First-principles data

| compound | system | theory | remark | log10 of the rate constant of crossing the barrier in s⁻¹ (400 °C) | log10 of the rate constant of crossing the barrier in s⁻¹ (600 °C) | log10 of the rate constant of crossing the barrier in s⁻¹ (800 °C) | log10 of the rate constant of crossing the barrier in s⁻¹ (1000 °C) |
|---|---|---|---|---|---|---|---|
| Si(110) surface with all other surface sites capped by H | reaction I* + H* → HI(g) (recombinative desorption) at two bonded surface atoms (Si-I and Si-H), 1.25 nm² simulation cell | transition-state theory on HSE06-D3(BJ)//r2SCAN+rVV10 | r2SCAN+rVV10 missed its lab check on barriers; the products lie above the transition state | -7.4 | -2.3 | 0.8 | 3.0 |